Computed values

An In atom (bonded to 5 O; 3.84 Å from the defect) at an O vacancy holding one H (charge -1; as H on metal; the missing O was bonded to 1 In, 1 Ga and 1 Zn; nearest metals Zn at 1.5 Å, Ga at 1.9 Å, In at 2.2 Å, Zn at 2.7 Å and In at 3.1 Å) in amorphous InGaZnO4 with a low mass density of 5.24 g cm⁻³ was studied in LAK on r2SCAN geometries (remark: such values missed their lab check, which had only other elements; a learned potential made the glass; metals trap two of the electrons, and in HSE06 such forms are almost never as stable as charge +1), where its ¹¹⁵In NMR quadrupolar coupling parameter C_Q equals 246 MHz.